Computed values

Task: estimate the PET-OMat-S (machine-learned potential) result for In3AlN3As (Pmm2).
Answer: minimum optical phonon frequency ω_min at the Γ point (imaginary modes negative) 65.03 1/cm

Q: What does PET-MAD-S 1.6 (machine-learned potential) give for TaNbVSi6 (P2)?
A: The minimum optical phonon frequency ω_min at the Γ point (imaginary modes negative) is 151.3 1/cm.

Task: estimate the PET-OMat-S (machine-learned potential) result for Ti3Fe (Immm).
Answer: minimum optical phonon frequency ω_min at the Γ point (imaginary modes negative) 145.6 1/cm

Task: estimate the HSE06 result for ordered In0.75Al0.25N (R3m).
Answer: minimum optical phonon frequency ω_min at the Γ point (imaginary modes negative) 67.22 1/cm

Q: What does PBEsol give for LiCdPO4 (I-4)?
A: The minimum optical phonon frequency ω_min at the Γ point (imaginary modes negative) is 128.8 1/cm, the average high-frequency dielectric constant is 2.832, the n∞ (orientational average) is 1.683 and the birefringence n∥ − n⊥ relative to the optic axis is 0.014.

Task: estimate the EAM (force field) result for TiMo5 (Cmmm).
Answer: minimum optical phonon frequency ω_min at the Γ point (imaginary modes negative) 159.3 1/cm

Q: What does rVV10 give for ScSbSe3 (P21/m) (+2% strain along [100], no Poisson relaxation)?
A: The minimum optical phonon frequency ω_min at the Γ point (imaginary modes negative) is 47.89 1/cm.

Q: What does PBEsol give for LiSr2NSe (P4/mmm)?
A: The minimum optical phonon frequency ω_min at the Γ point (imaginary modes negative) is 51.12 1/cm.

Q: What does HSE06 give for TaNb6Pd (I4/mmm)?
A: The minimum optical phonon frequency ω_min at the Γ point (imaginary modes negative) is 106.4 1/cm.

Q: What does PBEsol give for Ta2TiSi2C5 (P3m1) (biaxially strained by -4.5% in the (11-20) plane, cell otherwise fixed)?
A: The minimum optical phonon frequency ω_min at the Γ point (imaginary modes negative) is 32.77 1/cm.

Q: What does HSE06 give for AsSeO (I4/mmm)?
A: The minimum optical phonon frequency ω_min at the Γ point (imaginary modes negative) is -273.3 1/cm.

Q: What does PBEsol give for RbCsS (F-43m)?
A: The minimum optical phonon frequency ω_min at the Γ point (imaginary modes negative) is 71.06 1/cm, the average high-frequency dielectric constant is 3.456, the n∞ (orientational average) is 1.859 and the birefringence n∥ − n⊥ relative to the optic axis is 0.000.

Task: estimate the PBEsol result for SrZrO3 (R-3).
Answer: minimum optical phonon frequency ω_min at the Γ point (imaginary modes negative) 131.8 1/cm, lattice thermal conductivity (κxx + κyy + κzz)/3 at 300 K 6.760 W m⁻¹ K⁻¹, lattice contribution to the thermal conductivity normal to the c axis at 300 K 7.235 W m⁻¹ K⁻¹ and orientation-averaged phonon thermal conductivity at 300 K for isotopically pure material 6.788 W m⁻¹ K⁻¹
As measured, SrZrO3 (Pnma) has a thermal conductivity of 0.0226 W/(cm K) (ceramic, 298.2 K, 88% dense).

Task: estimate the r2SCAN result for tetra-auricupride (AuCu).
Answer: minimum optical phonon frequency ω_min at the Γ point (imaginary modes negative) 142.9 1/cm

Task: estimate the MACE-MPA-0 (machine-learned potential) result for CdAl3N (Pm-3m) (in the CdSc3N lattice).
Answer: minimum optical phonon frequency ω_min at the Γ point (imaginary modes negative) -270.1 1/cm

Task: estimate the HSE06 result for Ti5Cu (Cmmm).
Answer: minimum optical phonon frequency ω_min at the Γ point (imaginary modes negative) 112.6 1/cm